Calculations on TiFe4Cu in F-43m with r²SCAN with spin–orbit coupling yield a total spin magnetisation (μ₀M_spin) of 1.28 T.
Calculations on Zr5FeSn3 in P6_3/mcm with r²SCAN with spin–orbit coupling yield a total spin magnetisation (μ₀M_spin) of 0.07 T.
Calculations on MnNiZn2 in I4/mmm with r²SCAN with spin–orbit coupling yield a total spin magnetisation (μ₀M_spin) of 0.91 T.
With r²SCAN with spin–orbit coupling, we obtain for Fe15Si in Pm-3m a total spin magnetisation (μ₀M_spin) of 2.44 T.
With r²SCAN with spin–orbit coupling, we obtain for C16H20Gd2O20S2 in P-1 a total spin magnetisation (μ₀M_spin) of 0.28 T.
Calculations on Sc2CoNi in P4/mmm with r²SCAN with spin–orbit coupling yield a total spin magnetisation (μ₀M_spin) of 0.14 T.
With r²SCAN with spin–orbit coupling, we obtain for half-Heusler NbCoSb in F-43m a total spin magnetisation (μ₀M_spin) of 0.22 T.
With r²SCAN with spin–orbit coupling, we obtain for Cr2Fe21B6 in Fm-3m a total spin magnetisation (μ₀M_spin) of 1.71 T.